Within PBE+U, Mn2Cr2Ta2O9 in No. 15 is found to have an E_f of -2.62 eV per atom.

Within PBE, ordered InAs0.25Sb0.75 in No. 115 is found to have an E_f of -0.14 eV per atom.

WMoB in No. 156 was studied in PET-OMat-S (machine-learned potential), where its E_f equals -0.17 eV per atom.

L12 ZrRh3 in Pm-3m was studied in SevenNet-0 (machine-learned potential), where its E_f equals -0.69 eV per atom.